TlMnIBr₂ [Pnma, No. 62] by HSEsol => E_form -1.05 eV/atom
ThNF (thorium nitride fluoride) [R-3m, No. 166] by DFT-r2SCAN => E_form -3.13 eV/atom
Ba₃Pd₂S [Cmmm, No. 65] by DFT-r2SCAN => E_form -1.15 eV/atom
Al₂SeS₂ [P3m1, No. 156] by HSE06+D3 => E_form -1.13 eV/atom
Ti₂MoC₂O [P6₃/mmc, No. 194] by DFT-PBEsol => E_form -1.24 eV/atom
Cs₂InSb₂ [Cmcm, No. 63] by r²SCAN+rVV10 => E_form -0.55 eV/atom
VAl₃B₈ [P6/mmm, No. 191] by DFT-r2SCAN => E_form -0.22 eV/atom
GdAlNb₂O₆ [C2, No. 5] by DFT-r2SCAN => E_form -3.08 eV/atom
Na₃NdBi [P4/nmm, No. 129] by DFT-r2SCAN => E_form -0.39 eV/atom
Tl₃VO₄ (thallium(I) orthovanadate) [I-43m, No. 217] by DFT-r2SCAN => E_form -1.60 eV/atom
HfTiC2 [R-3m] by DFT-r2SCAN => E_form -0.99 eV/atom
Mg₃B₅C [P-62m, No. 189] by DFT-r2SCAN => E_form -0.19 eV/atom
RaNbO₃ [P6₃/mmc, No. 194] by DFT-r2SCAN => E_form -2.98 eV/atom
Ge₄Te₅ [P-3m1, No. 164] by r²SCAN+rVV10 => E_form -0.04 eV/atom
ordered KGa₀.₅Al₀.₅Se₂ [C2/c, No. 15] by DFT-r2SCAN => E_form -1.25 eV/atom
In3Se [R-3m] by r²SCAN+rVV10 => E_form -0.28 eV/atom
MgGe [Cmcm, No. 63] by DFT-r2SCAN => E_form -0.02 eV/atom
Zr₃CuAu₅ [I4mm, No. 107] by DFT-r2SCAN => E_form -0.55 eV/atom
NiAs-type beryllium selenide by r²SCAN+rVV10 => E_form -0.40 eV/atom
ZnCrTeO6 [P42nm] by r²SCAN+U => E_form -1.57 eV/atom
Sc₄In₂O₉ [P-3c1, No. 165] by DFT-HSE06 => E_form -2.99 eV/atom
RbK2Na9Bi4 [P4/mmm] by r²SCAN+rVV10 => E_form -0.52 eV/atom
ZnInVO4F2 [Pna21] by DFT-HSE06 => E_form -2.23 eV/atom
La₃In₂Ga₃O₁₂ [Ia-3d, No. 230] by DFT-HSE06 => E_form -2.55 eV/atom